{"formula": "unsupported (110) nanosheet comprising 5 cationic layers of m-Hf0.5Zr0.5O2 (P21/c)", "case": "Hf and Zr in alternate planes, bare", "xc": "one-shot HSE06 on r²SCAN+rVV10 orbitals and geometries", "remark": "not checked against measurements; the k-mesh can miss a band edge", "bulk-referenced EA on the higher-vacuum-level side of the slab [eV]": 1.48, "Eea relative to the bulk conduction-band edge (face with the lower vacuum energy) [eV]": 1.39}
{"formula": "unsupported (011) nanosheet comprising 8 cationic layers of m-ZrO2 (P21/c)", "case": "at +1.5% biaxial strain, bare", "xc": "one-shot HSE06 on r²SCAN+rVV10 orbitals and geometries", "remark": "not checked against measurements; the k-mesh can miss a band edge", "electron affinity E_vac − EC (bulk EC, avg. of both faces) [eV]": 1.60}